DFT results

Al_N in the TiN(001)/a-ZrO2/TiN(001) stack with 5.2 excess O per nm², interface 1, 1.8 Å from the electrode's outermost plane, site with 5 Ti neighbours, 8.6×10¹³ per cm² by DFT-PBEsol (remark: one site in one model; the defect moves or rebonds away from this site; includes another atom's leaving its site; includes a wider rearrangement of the stack; only its sign was checked against measurements) -> ΔΦe, positive for increasing effective work function -0.71 eV
Ge_Hf defect in a Mo(110)/monoclinic HfO2(010)/Mo(110) capacitor (O excess of 5.6 nm⁻²), interface 1, 2.8 Å from the electrode's outermost plane, site with 7 O neighbours, 9.4×10¹³ per cm² by hybrid DFT (HSE06) (remark: one site in one model; includes another atom's leaving its site; another form of the defect shifts it differently; only its sign was checked against measurements) -> ΔΦe, positive for increasing effective work function 0.40 eV